DFT results

PET-MAD-S 1.6 (machine-learned potential) gives Cd1 F8 Sr3 (space group C2/m) an energy of formation of -3.8 eV/atom.

LAK gives AgInSTe (space group I212121) (remark: doubtful: it includes the strain energy of another functional's geometry) an energy of formation of -0.5 eV/atom.

rVV10 predicts that Pt2Mo2SeTe7 (space group Pm) has an energy of formation of -0.2 eV/atom.

PBEsol predicts that Co1 Ir1 Mn1 (space group Imma) (remark: not the ground state) has an energy of formation of 0.2 eV/atom.

WC gives WNbSi4 (space group Cmmm) (remark: doubtful: it includes the strain energy of another functional's geometry) an energy of formation of -0.5 eV/atom.

Measurements on NaNbO3 (rhombic, Pbcm) find a formation enthalpy of -1325 kJ/mol (298 K). PBE gives NaNbO₃ (sodium niobate) (space group R3c) (remark: doubtful: it includes the strain energy of another functional's geometry) an energy of formation of -2.5 eV/atom.

MACE-MPA-0 (machine-learned potential) predicts that Pt7FeNi8 (space group Fmmm) has an energy of formation of -0.1 eV/atom.

PET-OMat-S (machine-learned potential) gives InGa2PAs2 (space group P3m1) an energy of formation of -0.3 eV/atom.